DFT results

r2SCAN meta-GGA run on Au3BiInSn (R3), +1.8% shear strain between [11-20] and [1-100] finished: lowest optical phonon at the zone centre (negative if imaginary) = 35.06 cm⁻¹
r2SCAN meta-GGA run on CoGa2Nb (P4/mmm) (remark: without LO-TO splitting) finished: highest zone-center phonon = 253 cm-1
r2SCAN meta-GGA run on ordered Mg0.25Cd0.75Te0.75S0.25 (Cm) finished: volume = 32 Å³/atom
DFT-LDA run on Al4Cu4Mo3V (I4mm) finished: density of states within about 0.4 eV of the Fermi level = 0.489 states/eV per atom